Computed values

According to r²SCAN, LaRhSn3 in I4mm has a lattice parameter a of 4.784 angstrom, a c-axis lattice parameter of 10.96 angstrom, a volumetric mass density of 7.916 g/cm^3, an average distance from each atom to its closest neighbor of 2.744 angstrom and a shortest interatomic distance of 2.533 angstrom.
According to HSE06, the (10-10) surface of MgPtSn in P-62m (17.2 Å film) (remark: doubtful) has a density of states N(E) averaged over approximately E_F ± 0.2 eV of 0.276 states/eV per atom.
According to r²SCAN, trigonal AlAs2B2Sb in P3m1, trigonal has an isotropic shear modulus μ (Hill approximation) of 72.07 GPa, a modulus of elasticity (Hill average) of 173.0 GPa, a ν (Hill average) of 0.200, a polycrystalline longitudinal sound velocity of 6.297 km/s, a polycrystalline transverse sound velocity of 3.856 km/s and a Debye temperature from elastic constants of 481.1 K.
At the LDA level, a (11-20)-oriented surface of rhombohedral SSbSc2 in R3m, rhombohedral (t_film = 5.6 Å) shows a density of states N(E) averaged over approximately E_F ± 0.2 eV of 0.676 states/eV per atom.
According to DD-r²SCANH, Sc2VAsO8 in I-4m2 has a calculated energy band gap of 5.62 eV.
At the HISS level, the (11-20) surface of CoRhF6 in R-3 (7.4 Å film) (remark: doubtful: this k-mesh is coarse for a metal) shows an E_vac − E_VBM of 10.02 eV.
At the LDA level, neutral V(Si) (5-fold site) in tetragonal NiPt4Si3Sr2 in P-4m2, tetragonal (calculated in a cell of 30 atoms) shows a density of states N(E) averaged over approximately E_F ± 0.4 eV of 0.657 states/eV per atom.
According to r²SCAN, Sb(Hg) in tetragonal Br4HgLi2 in P-42m, tetragonal (1 out of 4) has a substitution energy of 1.84 eV.
At the GGA-PBEsol level, orthorhombic Ag2SeSiTe2 in Cmc21, orthorhombic (remark: doubtful: the gap is so narrow that the bands may be inverted) shows an electron effective mass m* of 0.07 m0.
At the PBEsol+DMFT level, trigonal HfN4Nb2V in P3m1, trigonal shows a maximum long-time d-shell magnetic moment in the paramagnetic phase of 0.182 μB and an instantaneous d-shell moment (maximum over sites) of 1.731 μB.
At the r²SCAN+SOC level, the (010) surface of Ca2PdCuAl4 in Amm2 (6.2 Å film) shows a density of states N(E) averaged over approximately E_F ± 0.2 eV of 0.696 states/eV per atom.
At the HSE06 level, a (110)-oriented surface of tetragonal Ca2YZn3 in P4/mmm, tetragonal (t_film = 5.0 Å) shows an E_vac − E_F of 3.08 eV.